Q: What does ωB97X-D3(BJ) give for gaseous Cr(CO)5(OH2)⁺ (doublet, cation of: aquapentacarbonylchromium)?
A: The highest Hirshfeld spin population among the CO ligands is 0.05 and the Hirshfeld spin (nα − nβ) on the aqua ligand is 0.03.